Simulation summary

r2SCAN with HSE06 band edges run on interface between Sr and Cd2SeTe(001) (remark: this method failed a lab check: a barrier's change between two contacts on one III–V crystal; this method failed a lab check: a barrier's change between two nitrides or other such compounds on Si or Ge) finished: electron injection barrier = -0.0897 eV, hole injection barrier = 1.19 eV
r2SCAN+rVV10 with HSE06 band edges run on cubic CaF2(111) with an orthorhombic NiSi(001) overlayer (remark: this method failed a lab check: a barrier's change between two metals on one substrate) finished: electron injection barrier = 2.82 eV, hole injection barrier = 6.68 eV
r2SCAN+rVV10 with HSE06 band edges run on hexagonal BeO(10-10) with a tetragonal IrO2(101) overlayer (remark: this method failed a lab check: a barrier's change between two metals on one substrate) finished: electron injection barrier = 6.57 eV, hole injection barrier = 3.02 eV
r2SCAN+rVV10 with HSE06 band edges run on orthorhombic YScO3(001) with a tetragonal Zr3Te(110) overlayer (remark: this method failed a lab check: a barrier's change between two metals on one substrate) finished: electron injection barrier = 1.84 eV, hole injection barrier = 4.46 eV
r2SCAN+rVV10 with HSE06 band edges run on tetragonal MgSb2O6(001) with a tetragonal Pd4Se(001) overlayer (remark: this method failed a lab check: a barrier's change between two metals on one substrate) finished: electron injection barrier = 1.20 eV, hole injection barrier = 2.07 eV
r2SCAN+rVV10 with HSE06 band edges run on cubic ZnSe(110) with a hexagonal NbN(10-10) overlayer (remark: this method failed a lab check: a barrier's change between two metals on one substrate) finished: electron injection barrier = 1.92 eV, hole injection barrier = 0.426 eV
r2SCAN+rVV10 with HSE06 band edges run on rhombohedral ZnPdF6(01-12) with a cubic Pt(111) overlayer (remark: this method failed a lab check: a barrier's change between two metals on one substrate) finished: electron injection barrier = 0.652 eV, hole injection barrier = 3.25 eV
r2SCAN+rVV10 with HSE06 band edges run on Im-3m W(100) on Pm-3m BaZrO3(100) (remark: this method failed a lab check: a barrier's change between two metals on one substrate) finished: electron injection barrier = 1.38 eV, hole injection barrier = 3.30 eV
r2SCAN+rVV10 with HSE06 band edges run on Pm-3m NiAl(110) on F-43m BeS(110) (remark: this method failed a lab check: a barrier's change between two metals on one substrate) finished: electron injection barrier = 1.44 eV, hole injection barrier = 2.64 eV
r2SCAN+rVV10 with HSE06 band edges run on Ir(001)/LaAlO3(10−10) stack finished: electron injection barrier = 2.64 eV
r2SCAN+rVV10 with HSE06 band edges run on P63/mmc NiSb(10-11) on P21/c HfO2(111) (remark: this method failed a lab check: a barrier's change between two metals on one substrate) finished: electron injection barrier = 1.84 eV, hole injection barrier = 3.82 eV
r2SCAN+rVV10 with HSE06 band edges run on Nb(110)/MgO(001) stack finished: electron injection barrier = 2.63 eV